{"formula": "LiBiCdGeTe4", "sg": "Pmmm", "xc": "r²SCAN+rVV10", "mean atomic volume [A^3/atom]": 28}
{"formula": "KV4S8", "sg": "P-6m2", "xc": "r2SCAN", "mean atomic volume [A^3/atom]": 23}